Cd-doped m-HfO₂ (P21/c), 6.25 cat% Cd, with 3.12% compensating O vacancies, zero stress, one Hf₃₀Cd₂O₆₂ special quasirandom structure (SQS) by HSE06 (remark: not checked against measurements) -> min(apc, bpc, cpc) 5.146 angstrom, pseudocubic lattice parameter bpc, with apc ≤ bpc ≤ cpc 5.164 angstrom, longest pseudocubic lattice constant 5.319 angstrom
yttrium-doped ZrO₂, antipolar orthorhombic phase (Pbca), 6.25% of cation sites doped, 1.56% of oxygen sites vacant as compensation, polar-phase (111) in-plane lattice, ε∥ = -3%, this phase in its lowest-energy epitaxial orientation, single quasirandom Zr₃₀Y₂O₆₃ supercell by r²SCAN (remark: not checked against measurements) -> min(apc, bpc, cpc) 5.011 angstrom, pseudocubic lattice parameter bpc, with apc ≤ bpc ≤ cpc 5.075 angstrom, longest pseudocubic lattice constant 5.224 angstrom
oxygen-deficient, strontium-doped HfO₂ in the tetragonal P42/nmc structure (compensating vacancies on 3.12% of O sites, dopants on 6.25% of cation sites and filling one by one the adjacent cation layers stacked along b of the polar cell), Hf₃₀Sr₂O₆₂ supercell, cell shape and volume relaxed to zero stress by HSE06 (remark: not checked against measurements; the tetragonal cell is distorted, and is tetragonal only on average) -> min(apc, bpc, cpc) 5.112 angstrom, pseudocubic lattice parameter bpc, with apc ≤ bpc ≤ cpc 5.127 angstrom, longest pseudocubic lattice constant 5.127 angstrom
Si-doped t-HfO₂ (P42/nmc, 12.5% cation substitution, dopants clustered on adjacent sites), Hf₂₈Si₄O₆₄ supercell, cell shape and volume relaxed to zero stress by LDA (remark: not checked against measurements; the tetragonal cell is distorted, and is tetragonal only on average) -> min(apc, bpc, cpc) 4.968 angstrom, pseudocubic lattice parameter bpc, with apc ≤ bpc ≤ cpc 4.999 angstrom, longest pseudocubic lattice constant 5.092 angstrom
boron-doped Hf₀.₅Zr₀.₅O₂, antipolar orthorhombic phase (Pbca), 6.25% of cation sites doped, 1.56% of oxygen sites vacant as compensation, zero stress, one Hf₁₅Zr₁₅B₂O₆₃ special quasirandom structure (SQS) by r²SCAN (remark: not checked against measurements) -> min(apc, bpc, cpc) 5.060 angstrom, pseudocubic lattice parameter bpc, with apc ≤ bpc ≤ cpc 5.062 angstrom, longest pseudocubic lattice constant 5.233 angstrom
monoclinic P21/c HfO₂ with 6.25% Sc substitution on the cation sublattice and, on the O sublattice, 1.56% charge-compensating plus 3.12% uncompensated vacancies, zero stress, one Hf₃₀Sc₂O₆₁ special quasirandom structure (SQS) by r²SCAN+rVV10 (remark: not checked against measurements) -> min(apc, bpc, cpc) 5.093 angstrom, pseudocubic lattice parameter bpc, with apc ≤ bpc ≤ cpc 5.169 angstrom, longest pseudocubic lattice constant 5.250 angstrom
monoclinic (P21/c) HfO2 with Gd on 6.25% of the cation sites and compensating vacancies on 1.56% of the O sites, clamped to the polar phase's (001) plane at 0% biaxial strain, in its own lowest orientation, one quasi-random Hf30Gd2O63 cell by r²SCAN (remark: not checked against measurements) -> min(apc, bpc, cpc) 5.049 angstrom, pseudocubic lattice parameter bpc, with apc ≤ bpc ≤ cpc 5.267 angstrom, longest pseudocubic lattice constant 5.311 angstrom
P42/nmc tetragonal Hf₀.₅Zr₀.₅O₂ containing 9.38% gallium and 9.38% vanadium on the metal sites, zero stress, one Hf₁₃Zr₁₃Ga₃V₃O₆₄ special quasirandom structure (SQS) by PBEsol (remark: not checked against measurements; the tetragonal cell is distorted, and is tetragonal only on average) -> min(apc, bpc, cpc) 5.019 angstrom, pseudocubic lattice parameter bpc, with apc ≤ bpc ≤ cpc 5.043 angstrom, longest pseudocubic lattice constant 5.256 angstrom
erbium-doped HfO₂, antipolar orthorhombic phase (Pbca), 6.25% of cation sites doped, 1.56% of oxygen sites vacant as compensation, zero stress, one Hf₃₀Er₂O₆₃ special quasirandom structure (SQS) by LDA (remark: not checked against measurements) -> min(apc, bpc, cpc) 4.978 angstrom, pseudocubic lattice parameter bpc, with apc ≤ bpc ≤ cpc 5.019 angstrom, longest pseudocubic lattice constant 5.188 angstrom
cerium-doped tetragonal-phase Hf₀.₅Zr₀.₅O₂ (P42/nmc), doping level 6.25% of cation sites, polar-phase (111) in-plane lattice, ε∥ = +3%, this phase in its lowest-energy epitaxial orientation, single quasirandom Hf₁₅Zr₁₅Ce₂O₆₄ supercell by r²SCAN (remark: not checked against measurements; the tetragonal cell is distorted, and is tetragonal only on average) -> min(apc, bpc, cpc) 5.137 angstrom, pseudocubic lattice parameter bpc, with apc ≤ bpc ≤ cpc 5.168 angstrom, longest pseudocubic lattice constant 5.281 angstrom
Ba-doped m-HfO₂ (P21/c), 6.25 cat% Ba, with 3.12% compensating O vacancies, polar-phase (001) in-plane lattice, ε∥ = +2%, this phase in its lowest-energy epitaxial orientation, single quasirandom Hf₃₀Ba₂O₆₂ supercell by r²SCAN (remark: not checked against measurements) -> min(apc, bpc, cpc) 5.130 angstrom, pseudocubic lattice parameter bpc, with apc ≤ bpc ≤ cpc 5.159 angstrom, longest pseudocubic lattice constant 5.401 angstrom
antipolar orthorhombic Hf₀.₅Zr₀.₅O₂ (Pbca) with 3.12% of the cations replaced by Al and 1.56% of the anions by F, zero stress, one Zr₁₆Hf₁₅AlO₆₃F special quasirandom structure (SQS) by r²SCAN+rVV10 (remark: not checked against measurements) -> min(apc, bpc, cpc) 5.005 angstrom, pseudocubic lattice parameter bpc, with apc ≤ bpc ≤ cpc 5.060 angstrom, longest pseudocubic lattice constant 5.231 angstrom
tetragonal P42/nmc ZrO₂ co-doped with Al on 3.12% of cation sites and F on 1.56% of anion sites, zero stress, one Zr₃₁AlO₆₃F special quasirandom structure (SQS) by r²SCAN (remark: not checked against measurements) -> min(apc, bpc, cpc) 5.087 angstrom, pseudocubic lattice parameter bpc, with apc ≤ bpc ≤ cpc 5.087 angstrom, longest pseudocubic lattice constant 5.227 angstrom
Gd-doped m-HfO₂ (P21/c), 6.25 cat% Gd, with 1.56% compensating O vacancies, zero stress, one Hf₃₀Gd₂O₆₃ special quasirandom structure (SQS) by HSE06 (remark: not checked against measurements) -> min(apc, bpc, cpc) 5.166 angstrom, pseudocubic lattice parameter bpc, with apc ≤ bpc ≤ cpc 5.188 angstrom, longest pseudocubic lattice constant 5.331 angstrom
antipolar orthorhombic (Pbca) ZrO2 with C on 12.5% of the cation sites, stress-free, one quasi-random Zr28C4O64 cell by r²SCAN+rVV10 (remark: not checked against measurements) -> min(apc, bpc, cpc) 5.026 angstrom, pseudocubic lattice parameter bpc, with apc ≤ bpc ≤ cpc 5.124 angstrom, longest pseudocubic lattice constant 5.288 angstrom
t-ZrO₂:Bi (P42/nmc) with 6.25% Bi on the cation sublattice and 1.56% charge-compensating V_O on the O sublattice, zero stress, one Zr₃₀Bi₂O₆₃ special quasirandom structure (SQS) by PBEsol (remark: not checked against measurements) -> min(apc, bpc, cpc) 5.094 angstrom, pseudocubic lattice parameter bpc, with apc ≤ bpc ≤ cpc 5.096 angstrom, longest pseudocubic lattice constant 5.201 angstrom
monoclinic (P21/c) ZrO2 with Sc on 6.25% of the cation sites and F on 3.12% of the anion sites, stress-free, one quasi-random Zr30Sc2O62F2 cell by r²SCAN+rVV10 (remark: not checked against measurements) -> min(apc, bpc, cpc) 5.136 angstrom, pseudocubic lattice parameter bpc, with apc ≤ bpc ≤ cpc 5.216 angstrom, longest pseudocubic lattice constant 5.303 angstrom
HfO₂, polar orthorhombic phase (Pca21), εxx = εyy = -1% referred to the polar phase's (001) plane, this phase's own lowest-energy orientation by r²SCAN+rVV10 (remark: not checked against measurements) -> min(apc, bpc, cpc) 4.968 angstrom, pseudocubic lattice parameter bpc, with apc ≤ bpc ≤ cpc 5.075 angstrom, longest pseudocubic lattice constant 5.179 angstrom
t-HfO₂:Be (P42/nmc) with 3.12% Be on the cation sublattice and 1.56% charge-compensating V_O on the O sublattice, zero stress, one Hf₃₁BeO₆₃ special quasirandom structure (SQS) by HSE06 (remark: not checked against measurements; the tetragonal cell is distorted, and is tetragonal only on average) -> min(apc, bpc, cpc) 5.064 angstrom, pseudocubic lattice parameter bpc, with apc ≤ bpc ≤ cpc 5.072 angstrom, longest pseudocubic lattice constant 5.186 angstrom
HfO₂ (polar orthorhombic Pca2₁) doped with Sr on 3.12% of the cation sublattice and charge-balanced by vacancies on 1.56% of O sites, polar-phase (001) in-plane lattice, ε∥ = -2%, this phase in its lowest-energy epitaxial orientation, single quasirandom Hf₃₁SrO₆₃ supercell by LDA (remark: not checked against measurements) -> min(apc, bpc, cpc) 4.882 angstrom, pseudocubic lattice parameter bpc, with apc ≤ bpc ≤ cpc 5.089 angstrom, longest pseudocubic lattice constant 5.213 angstrom
tetragonal (P42/nmc) ZrO2 with Al on 18.8% of the cation sites and compensating vacancies on 4.69% of the O sites, stress-free, one quasi-random Zr26Al6O61 cell by PBEsol (remark: not checked against measurements; the tetragonal cell is distorted, and is tetragonal only on average) -> min(apc, bpc, cpc) 5.005 angstrom, pseudocubic lattice parameter bpc, with apc ≤ bpc ≤ cpc 5.058 angstrom, longest pseudocubic lattice constant 5.154 angstrom
t-ZrO₂:Sr (P42/nmc) with 6.25% Sr on the cation sublattice and 3.12% charge-compensating V_O on the O sublattice, polar-phase (111) in-plane lattice, ε∥ = -2%, this phase in its lowest-energy epitaxial orientation, single quasirandom Zr₃₀Sr₂O₆₂ supercell by r²SCAN+rVV10 (remark: not checked against measurements; the tetragonal cell is distorted, and is tetragonal only on average) -> min(apc, bpc, cpc) 5.119 angstrom, pseudocubic lattice parameter bpc, with apc ≤ bpc ≤ cpc 5.122 angstrom, longest pseudocubic lattice constant 5.166 angstrom
tetragonal (P42/nmc) ZrO₂ co-doped with Y on 12.5% and Ti on 6.25% of the cation sites, with compensating vacancies on 3.12% of the O sites, zero stress, one Zr₂₆Y₄Ti₂O₆₂ special quasirandom structure (SQS) by r²SCAN+rVV10 (remark: not checked against measurements) -> min(apc, bpc, cpc) 5.097 angstrom, pseudocubic lattice parameter bpc, with apc ≤ bpc ≤ cpc 5.124 angstrom, longest pseudocubic lattice constant 5.149 angstrom
ZrO₂ (polar orthorhombic Pca2₁) doped with Mg on 3.12% of the cation sublattice and charge-balanced by vacancies on 1.56% of O sites, polar-phase (001) in-plane lattice, ε∥ = -3%, this phase in its lowest-energy epitaxial orientation, single quasirandom Zr₃₁MgO₆₃ supercell by r²SCAN+rVV10 (remark: not checked against measurements) -> min(apc, bpc, cpc) 4.907 angstrom, pseudocubic lattice parameter bpc, with apc ≤ bpc ≤ cpc 5.103 angstrom, longest pseudocubic lattice constant 5.322 angstrom
tetragonal (P42/nmc) ZrO2 with Sc on 6.25% of the cation sites and compensating vacancies on 1.56% of the O sites, stress-free, one quasi-random Zr30Sc2O63 cell by PBEsol (remark: not checked against measurements) -> min(apc, bpc, cpc) 5.066 angstrom, pseudocubic lattice parameter bpc, with apc ≤ bpc ≤ cpc 5.067 angstrom, longest pseudocubic lattice constant 5.154 angstrom
antipolar orthorhombic ZrO₂ (space group Pbca) in which gadolinium and scandium substitute for 6.25% and 6.25% of the cations, respectively, and 3.12% of the oxygen sites are left empty to compensate, zero stress, one Zr₂₈Gd₂Sc₂O₆₂ special quasirandom structure (SQS) by r²SCAN (remark: not checked against measurements) -> min(apc, bpc, cpc) 5.089 angstrom, pseudocubic lattice parameter bpc, with apc ≤ bpc ≤ cpc 5.130 angstrom, longest pseudocubic lattice constant 5.258 angstrom
antipolar orthorhombic (Pbca) ZrO2 with Ti on 6.25% of the cation sites, stress-free, one quasi-random Zr30Ti2O64 cell by PBEsol (remark: not checked against measurements) -> min(apc, bpc, cpc) 5.001 angstrom, pseudocubic lattice parameter bpc, with apc ≤ bpc ≤ cpc 5.055 angstrom, longest pseudocubic lattice constant 5.231 angstrom
titanium-doped ZrO₂, antipolar orthorhombic phase (Pbca), dopant concentration 6.25% of cation sites, polar-phase (001) in-plane lattice, ε∥ = +3%, this phase in its lowest-energy epitaxial orientation, single quasirandom Zr₃₀Ti₂O₆₄ supercell by LDA (remark: not checked against measurements) -> min(apc, bpc, cpc) 4.837 angstrom, pseudocubic lattice parameter bpc, with apc ≤ bpc ≤ cpc 5.145 angstrom, longest pseudocubic lattice constant 5.357 angstrom
substoichiometric antipolar Pbca HfO₂ missing 3.12% of its oxygen atoms, with the vacancies uncompensated, clamping: polar-phase (111) plane at -2% biaxial strain, orientation: lowest in energy for this phase, cell: Hf₃₂O₆₂ by r²SCAN+rVV10 (remark: not checked against measurements) -> min(apc, bpc, cpc) 4.956 angstrom, pseudocubic lattice parameter bpc, with apc ≤ bpc ≤ cpc 4.989 angstrom, longest pseudocubic lattice constant 5.183 angstrom
aluminum-doped HfO₂, antipolar orthorhombic phase (Pbca), 6.25% of cation sites doped, 1.56% of oxygen sites vacant as compensation, zero stress, one Hf₃₀Al₂O₆₃ special quasirandom structure (SQS) by r²SCAN (remark: not checked against measurements) -> min(apc, bpc, cpc) 4.995 angstrom, pseudocubic lattice parameter bpc, with apc ≤ bpc ≤ cpc 5.038 angstrom, longest pseudocubic lattice constant 5.200 angstrom
t-ZrO₂:Er (P42/nmc) with 6.25% Er on the cation sublattice and 1.56% charge-compensating V_O on the O sublattice, polar-phase (111) in-plane lattice, ε∥ = 0%, this phase in its lowest-energy epitaxial orientation, single quasirandom Zr₃₀Er₂O₆₃ supercell by r²SCAN (remark: not checked against measurements) -> min(apc, bpc, cpc) 5.104 angstrom, pseudocubic lattice parameter bpc, with apc ≤ bpc ≤ cpc 5.114 angstrom, longest pseudocubic lattice constant 5.221 angstrom
P42/nmc tetragonal ZrO₂ containing 6.25% calcium and 6.25% tungsten on the metal sites, zero stress, one Zr₂₈Ca₂W₂O₆₄ special quasirandom structure (SQS) by LDA (remark: not checked against measurements) -> min(apc, bpc, cpc) 5.038 angstrom, pseudocubic lattice parameter bpc, with apc ≤ bpc ≤ cpc 5.072 angstrom, longest pseudocubic lattice constant 5.110 angstrom